{"compound": "HfZrCN", "space_group": "P21/m, monoclinic", "system": "(010)-oriented surface, 8.1 Å slab", "method": "DFT-PBE", "workfunction [eV]": 3.20}
{"compound": "TaRe", "space_group": "Cmmm, orthorhombic", "system": "(100)-oriented surface, 11.0 Å slab", "method": "r2SCAN+SOC", "workfunction [eV]": 4.02}
{"compound": "CuSnO2", "space_group": "P4/nmm", "system": "(100) surface, 3.8 Å film", "method": "DFT-PBEsol", "workfunction [eV]": 4.48}
{"compound": "Ti3SnS8", "space_group": "P-3m1, trigonal", "system": "atomically thin sheet, 2 layers thick", "method": "PBE+D3(BJ)", "workfunction [eV]": 6.12}
{"compound": "OsCoSb4", "space_group": "P2/m, monoclinic", "system": "(110)-oriented surface, 8.5 Å slab", "method": "DFT-PBE", "workfunction [eV]": 4.51}
{"compound": "TiSTe", "system": "As substituting for Te in a sheet, 1 in 12", "method": "DFT-PBEsol", "remark": "doubtful", "workfunction [eV]": 5.15}
{"compound": "Mn2Fe3", "space_group": "C2/m, monoclinic", "system": "(100)-oriented surface, 3.5 Å slab", "method": "revPBE", "remark": "doubtful", "workfunction [eV]": 4.47}
{"compound": "niobium metal (Nb)", "system": "(110) thin film, thickness ~12 Å, Fe replacing the outermost Nb atoms", "method": "DFT-PBE", "workfunction [eV]": 4.03}
{"compound": "tantalum trialuminide (TaAl3)", "system": "(100) thin film, thickness ~8 Å, In replacing the outermost Al atoms", "method": "DFT (r2SCAN)", "workfunction [eV]": 4.33}
{"compound": "ruthenium metal (Ru)", "system": "(001) thin film, around 9 Å in thickness", "method": "DFT-PBEsol", "workfunction [eV]": 4.97}
{"compound": "CdI2-type ferrous bromide", "system": "atomically thin sheet, 2 layers thick", "method": "rev-vdW-DF2", "workfunction [eV]": 5.42}
{"compound": "covellite copper monosulfide", "system": "(0001)-oriented surface, 5.4 Å slab", "method": "DFT-PBE", "workfunction [eV]": 4.60}
{"compound": "Ga2Se2Te", "space_group": "R-3m, rhombohedral", "system": "atomically thin sheet, 3 layers thick", "method": "optB88-vdW", "workfunction [eV]": 5.50}
{"compound": "Si2CGe", "space_group": "P3m1, trigonal", "system": "(11-20)-oriented surface, 3.4 Å slab", "method": "DFT-PBEsol", "workfunction [eV]": 4.53}
{"compound": "ZrGa3", "space_group": "I4/mmm, tetragonal", "system": "(100)-oriented surface, 5.8 Å slab", "method": "vdW-DF-cx", "workfunction [eV]": 4.21}
{"compound": "Ir2Al9", "space_group": "P21/c, monoclinic", "system": "(001)-oriented surface, 4.4 Å slab", "method": "DFT-PBE", "workfunction [eV]": 4.41}
{"compound": "AgAl", "space_group": "R-3m, rhombohedral", "system": "(11-20)-oriented surface, 5.8 Å slab", "method": "DFT-PBEsol", "workfunction [eV]": 4.03}
{"compound": "TiHfCN", "space_group": "R3m, rhombohedral", "system": "(11-20)-oriented surface, 4.7 Å slab", "method": "DFT (r2SCAN)", "workfunction [eV]": 3.46}
{"compound": "ordered InAlSe1.5Te1.5", "system": "Br incorporated on the Te sublattice (next to 1 Al and 2 In) in a sheet, 1 out of 6", "method": "DFT-PBE", "workfunction [eV]": 4.83}
{"compound": "CoP", "space_group": "Pnma", "system": "(100) surface, 12.5 Å film", "method": "vdW-DF2", "workfunction [eV]": 5.10}
{"compound": "β-lithium aluminide", "space_group": "Fd-3m, cubic", "system": "(110)-oriented surface, 15.7 Å slab", "method": "DFT-PBE", "workfunction [eV]": 4.02}
{"compound": "K2CuAs", "space_group": "Cmcm, orthorhombic", "system": "(010)-oriented surface, 7.6 Å slab", "method": "DFT-PBE", "workfunction [eV]": 1.75}
{"compound": "FePdAs2Se2", "space_group": "P21, monoclinic", "system": "(100)-oriented surface, 11.7 Å slab", "method": "DFT-PBE", "remark": "doubtful", "workfunction [eV]": 4.76}
{"compound": "HfNb2Zr3C3N3", "space_group": "P31m, trigonal", "system": "(10-10)-oriented surface, 4.8 Å slab", "method": "DFT-PBE", "workfunction [eV]": 3.51}
{"compound": "fcc nickel", "system": "(001)-oriented surface, 3.5 Å slab", "method": "DFT-PBEsol", "workfunction [eV]": 4.94, "lab value": "work function 5.22 eV ((001) face)"}
{"compound": "Nb5CN4", "space_group": "I4/m", "system": "(110) surface, 19.7 Å film", "method": "DFT (r2SCAN)", "workfunction [eV]": 3.08}
{"compound": "hcp rhenium", "space_group": "P63/mmc, hexagonal", "system": "(11-20)-oriented surface, 12.4 Å slab", "method": "DFT-PBE", "workfunction [eV]": 4.59, "lab value": "work function 5.08 eV (single crystal, (11-20) face, clean surface, field emission)"}
{"compound": "SnCSi6", "space_group": "R3m", "system": "(11-20) surface, 7.5 Å film", "method": "DFT-PBEsol", "workfunction [eV]": 4.52}
{"compound": "NbCu", "space_group": "P63/mmc, hexagonal", "system": "(11-20)-oriented surface, 8.0 Å slab", "method": "DFT-PBE", "workfunction [eV]": 4.81}
{"compound": "zinc germanium nitride (ZnGeN2)", "space_group": "R-3m, rhombohedral", "system": "(10-10)-oriented surface, 4.3 Å slab", "method": "DFT (r2SCAN)", "workfunction [eV]": 5.00}
{"compound": "Pt3In2", "space_group": "P63/mmc", "system": "(0001) surface, 13.7 Å film", "method": "DFT-PBEsol", "workfunction [eV]": 4.88}
{"compound": "TiRh", "space_group": "P-6m2, hexagonal", "system": "(11-20)-oriented surface, 5.7 Å slab", "method": "WC", "workfunction [eV]": 3.99}